First-principles data

## bare rutile TiO2(110), F atom (in C5HF6O2; bonded to C; one of 6 alike) of reacted hexafluoroacetylacetone (enol) (split into C5HF6O2 (on Ti) and H (on O)), coverage 0.87 per nm²
r2SCAN+rVV10 results
remark: other products may be lower
bond length F-C: 1.33 Å
height above the adsorbate-free surface's top heavy atom: 2.9 Å

## 4H-SiC [P63mc], Sc_Si–F_i center, 4H, q = +1, Cs symmetry
r²SCAN results
bond length F-C (at the defect): 1.462 Å
net spin moment: 1 μB